First-principles data

Task: estimate the DFT (PBEsol) result for In3Ga5Sb8 [P3m1].
Answer: GH 24.28 GPa, Hill-averaged Young's modulus 62.16 GPa, C11 80.73 GPa, C12 33.18 GPa, C13 23.98 GPa and C33 100.3 GPa